DFT results

HSE06 on r2SCAN geometries gives an O atom (bonded to 1 In, 2 Ga and 1 Zn; to 1 In and 2 Ga without the defect; 3.40 Å from the defect) at an O vacancy holding one H (charge +1; as H on metal; the missing O was bonded to 1 Ga and 2 Zn; nearest metals Zn at 2.1 Å, Ga at 2.2 Å, Zn at 2.5 Å, Zn at 3.3 Å and Ga at 3.8 Å) in reduced-density amorphous InGaZnO$_{4}$ (ρ = 5.53 g cm⁻³) (remark: such values missed their lab check; a learned potential made the glass; includes a lasting rearrangement of the glass) a quadrupole coupling C_Q of ¹⁷O of -2.62 MHz.

rev-vdW-DF2 predicts that an ordered monolayer of the thiol C12H23F3S (R-SH → RS* + H*, R = 12,12,12-trifluorododecyl, H* on a surface anion) on bare monoclinic WO3(001) (remark: not checked against measurements; a small difference, which magnifies errors; at one density or more, protons moved, so the layer isn't quite the equation's product) has a reaction energy per added molecule (on going from 1.84 to 3.69 per nm², negative if favourable) of -1.9 eV.

HSE06-D3//r2SCAN+rVV10 predicts that Mo(NMe2)4 adsorbed on dried amorphous SiO2, with strained, exposed Si and 1.4 free OH per nm² (coverage 0.69 per nm², intact) (remark: the same calculation in r2SCAN+rVV10 missed its lab check; not fully relaxed; one small patch, and a learned potential made the glass; the surface is metastable, as it has a lower form; at best metastable, as a reacted form is lower in r2SCAN+rVV10) has an adsorption energy (negative if bound) of -2.20 eV.

r2SCAN+rVV10 gives a freestanding ZrO$_{2}$ membrane with (011) faces and 3 cation layers, derived from the antipolar orthorhombic Pbca polymorph (indexed on a 10.1 × 5.3 × 5.1 Å cell, bare) (remark: this method missed its lab check; the film left that phase as it relaxed, and what it became depends on the search) a change from the bulk in the spacing between cation layers 1 and 2 (counted from the surface, mean of both faces) of -7.2 %.

r2SCAN+rVV10 with PBEsol's Born charges and ε∞ predicts that rutile-type TiO$_{2}$ with 1 substitutional Al on the Ti sublattice and 1 interstitial H per 8-formula-unit cell (lowest arrangement found, (001) film at -2% biaxial strain, space group P1, the ideal rutile cell's axes a ≤ b, single domain at 0 K and fixed strain) (remark: this method missed its lab check; undoped rutile TiO2 comes out much too soft) has a mean static permittivity of 98.1, a static permittivity normal to the film of 105, a static permittivity along a of 84.1, a static permittivity along b of 105 and a static permittivity along c of 105.

scalar-relativistic CCSD(T) predicts that a two-atom system of uncharged V and Pt in free space (lowest electronic state found, classical scattering by the repulsive part of the potential, by centre-of-mass energy) (remark: not checked against measurements; less sure, as one determinant describes the pair poorly) has a momentum-transfer cross section (at 100 eV) of 4.11 Å², a momentum-transfer cross section (at 300 eV) of 2.70 Å², a momentum-transfer cross section (at 1000 eV) of 1.56 Å² and a momentum-transfer cross section (at 3000 eV) of 0.848 Å².

transition-state theory with Eckart tunneling on PBE0-D3(BJ)//ωB97X-D3(BJ) predicts that the gas-phase silylation reaction Al(N(CH$_{3}$)$_{2}$)3 + SiH$_{4}$ → Al(N(CH$_{3}$)$_{2}$)2(SiH$_{3}$) + HN(CH$_{3}$)$_{2}$ (remark: not checked against measurements) has a log10 of the rate constant in cm³ molecule⁻¹ s⁻¹ (100 °C, high-pressure limit) of -23.7, a log10 of the rate constant in cm³ molecule⁻¹ s⁻¹ (200 °C, high-pressure limit) of -21.4, a log10 of the rate constant in cm³ molecule⁻¹ s⁻¹ (300 °C, high-pressure limit) of -19.8 and a log10 of the rate constant in cm³ molecule⁻¹ s⁻¹ (400 °C, high-pressure limit) of -18.6.

HSE06 on r2SCAN+rVV10 geometries predicts that wz-Al$_{0.67}$Sc$_{0.33}$N with a cation-site La concentration of 16.7% ((0001) film at -2% biaxial strain, one quasi-random Al24Sc16La8N48 cell, lowest unconstrained path found for polarization reversal in 48 formula units) has a computed band gap (at the transition state) of 3.38 eV.

ωB97M-V//ωB97X-D3(BJ) predicts that the EI fragmentation TaF$_{4}$(OH) + e⁻ → [OH]⁺ + TaF$_{4}$ + 2e⁻ (gas phase) (remark: not checked against measurements) has a thermochemical threshold energy at 0 K of 17.95 eV.

RPBE + defect scattering theory gives Pd$_{2}$Al$_{3}$ (P-3m1) (remark: not checked against measurements) a residual resistivity per at.% of excess Pd (dilute limit, with interstitial Pd as the compensating defect) of 10.5 μΩ cm and a residual resistivity per at.% of excess Al (dilute limit, with Al on Pd's site as the compensating defect) of 7.31 μΩ cm.

ωB97M-V//ωB97X-D3(BJ) gives the gas-phase dissociation TiCp2Cl2 → TiCp2Cl + Cl (remark: not checked against measurements) a bond dissociation energy at 0 K of 2.96 eV.

RPBE//rev-vdW-DF2 predicts that the reaction 2 NH2* → NH3* + NH* on N/Ti-terminated TiN(100) has an activation barrier from the separately adsorbed reactants of 0.46 eV.